DFT results

Formula, System, Theory, Remark, "Transition-state energy relative to that on the clean surface, both referenced to the gas phase [eV]"
reaction Ir(hfac)(CO)₂* → Ir(CF₃C(O)CC(CF₃)O)(CO)₂* + H* on Ir(211) precovered with 2.2 B per nm², "1.82 nm² cell, hfac: hexafluoroacetylacetonate", rev-vdW-DF2, this method missed its lab check on clean surfaces' barriers; it binds differently on the clean surface, 0.41
CH₃CH₂I* → CH₃CHI* + H* on Rh(111) precovered with 3.0 PF₃/nm², simulation cell of 1.01 nm² in the surface plane, optB88-vdW//rev-vdW-DF2, "the same calculation in rev-vdW-DF2 missed its lab check on clean surfaces' barriers; the barrier may be too high, as the path starts above the reactants' lowest state; only an estimate, as no saddle converged; a reactant or product has no intact minimum; the clean surface's value is doubtful; further bonds break past the saddle", 0.34
the reaction Mo((CH3)3CN)2(N(CH3)2)2* → Mo((CH3)3CN)2(CH3NCH2)(N(CH3)2)* + H* on Mo(110) precovered with 4.6 CN per nm², 1.75 nm² cell, rev-vdW-DF2, "this method missed its lab check on clean surfaces' barriers; the surface itself rearranges; the layer rearranges into a higher form than its reference, and a lower one may exist; the clean surface's cell may differ in width", 2.58
the reaction Ni(EtCp)2* → Ni(cyclo[C(CHCH3)CHCHCHCH])(EtCp)* + H* on Ni/Si-terminated NiSi(111) precovered with 2.6 Si per nm², 1.54 nm² cell, r²SCAN+rVV10//rev-vdW-DF2, the same calculation in rev-vdW-DF2 missed its lab check on clean surfaces' barriers; the clean surface was searched harder than the layer, 0.42
SiH(CH₃)₃(ads) → Si(CH₃)₃(ads) + H(ads) on Ru(0001) at a F precoverage of 11.8 nm⁻², simulation cell of 1.02 nm² in the surface plane, r²SCAN+rVV10//rev-vdW-DF2, "the same calculation in rev-vdW-DF2 missed its lab check on clean surfaces' barriers; the barrier may be too high, as the path starts above the reactants' lowest state; the clean surface's value is doubtful", 0.31
dissociation of adsorbed Co(CO)₄ into adsorbed Co(CO)₃ and CO on the Co/Si-terminated CoSi(100) surface bearing 6.8 Cl atoms per nm², simulation cell of 1.17 nm² in the surface plane, r²SCAN+rVV10//rev-vdW-DF2, "the same calculation in rev-vdW-DF2 missed its lab check on clean surfaces' barriers; the surface itself rearranges; the layer rearranges into a higher form than its reference, and a lower one may exist; the slab's lower magnetic state isn't used; the clean surface's value is doubtful", 0.95
reaction Ti(N(CH3)2)4* → Ti(N(CH3)2)3* + N(CH3)2* on Si-terminated C54-TiSi2(111) precovered with 3.9 N(CH3)2 per nm², simulation cell of 1.82 nm² in the surface plane, RPBE//rev-vdW-DF2, the search may have missed a lower arrangement of the layer; it binds differently on the clean surface, 3.11
dissociation of MoBr₄* into MoBr₃* and Br* on the Si-terminated (112) surface of tetragonal MoSi₂ precovered with 16.9 Si/nm², simulation cell of 1.24 nm² in the surface plane, RPBE//rev-vdW-DF2, the layer has a lower arrangement that the search missed; the saddle has no imaginary mode on a rigid slab; the surface itself rearranges; counts from the reactant's rearranged layer; the clean surface's value is doubtful, 0.31
F loss from WF₆* to give WF₅* and F* on the Si-terminated (112) facet of tetragonal-phase WSi₂ already carrying 7.2 H adatoms per nm², simulation cell of 1.24 nm² in the surface plane, r²SCAN+rVV10//rev-vdW-DF2, "the same calculation in rev-vdW-DF2 missed its lab check on clean surfaces' barriers; the layer rearranges into a higher form than its reference, and a lower one may exist; only an estimate, as no saddle converged; the clean surface's value is doubtful; it binds differently on the clean surface", 0.86